Within r2SCAN, Ga₃IrScY₂Ge₂ (Amm2, no. 38) is found to have an average interband ε₂ between 800 and 2500 nm of 12.
Within r2SCAN, Ir₃NiLa₂ (R-3m, no. 166) is found to have an average interband ε₂ between 800 and 2500 nm of 52.